DFT results

formula, space group, measured, functional, result
ThHfN2, "R-3m, #166", -, r²SCAN, "root-mean-square Fermi speed ⟨v_F²⟩^(1/2) 6.89 10⁵ m/s; a-axis plasma frequency 5.05 eV; b-axis plasma frequency 5.05 eV; ħω_p,c 4.09 eV"
ordered HgSe0.8S0.2, "R3m, #160", -, r²SCAN, crystallographic density Dx 7.78 g/cc; decomposition energy ΔEd (compound minus competing phases) 15 meV per atom; cohesive energy Ec 1.78 eV per atom; electronic density of states at the Fermi level N(EF) 0.01 per eV per atom
antiperovskite Pr3InN, "Pm-3m, #221", -, r²SCAN, "r2SCAN resistivity of a square wire of width 8 nm at 300 K, including any spin-orbit correction 55.1 μΩ cm; electron transport relaxation time τtr at 300 K (Drude model, r2SCAN, incl. any SOC correction) 14.7 fs; Ziman resistivity ρe-ph at T = 77 K (r²SCAN plus SOC correction, if any) 5.53 μΩ cm; r2SCAN plasma energy including any spin-orbit correction 3.18 eV; temperature coefficient of the phonon-limited resistivity at 300 K 0.372 % per K; r2SCAN electrical resistivity anisotropy ratio (max/min, including any SOC correction) 1.00"
smirnite (Bi2O2(TeO3)), -, "refractive index = 2.36 (smirnite, at 589 nm, middle principal value)", "PBE0, of the electrons alone, at long wavelengths", n_max − n_min 0.069; refractive index 2.137
ThMn6Ga2Sn4, P6/mmm, -, "r²SCAN+DMFT at 600 K with a fixed double counting, paramagnetic, with an assumed rate for phonons", ρ_DMFT(600 K) 214 μΩ cm; DMFT thermopower in the paramagnetic state at 600 K -1 uV/K
Ta4SiB (102) surface, "P4/mcc, #124", -, r²SCAN, surface energy σ 3.07 J m-2
cadmium metagermanate (110) surface, "C2/c, #15", -, r²SCAN, surface energy σ 0.76 J m-2
RbTlGeS3, "C2/m, #12", -, r²SCAN+rVV10, modulus of elasticity in shear 8 GPa; Young modulus 21 GPa
Mn2VO5, C2/c, -, r²SCAN, crystallographic density Dx 4.11 g/cc; decomposition energy ΔEd (compound minus competing phases) 29 meV per atom; cohesive energy Ec 5.45 eV per atom
ZnIn5O8, "F-43m, #216", -, "phonons alone in r²SCAN, at 300 K", conduction-electron mean free path at 300 K calculated with r2SCAN plus any correction for spin-orbit interaction 17.5 nm; phonon contribution to the electrical resistivity at 300 K 25.77 μΩ cm
Pt2B, "P6_3/mmc, #194", -, G₀W₀@r²SCAN, inelastic lifetime τ of 2 eV electrons in the G0W0 approximation 8.6 fs; hot-electron inelastic mean free path at 2 eV calculated with G0W0 6.9 nm; hot-electron inelastic mean free path at 5 eV calculated with G0W0 1.74 nm; hot-hole lifetime at 2 eV (G0W0) 5.1 fs; hot-hole inelastic mean free path λh at 2 eV from one-shot GW 2.3 nm
As2Te2Se, "R-3m, #166", -, G₀W₀@r²SCAN, "Nv*K* (electrons, G_0W_0) 1.3; me* (G0W0, lightest direction) 0.09 m₀; largest principal electron effective mass (G₀W₀) 0.62 m₀; assured Fermi surface complexity factor for electrons from G0W0 1.3; assured DOS mass md* for electrons from G₀W₀ 0.14 m₀"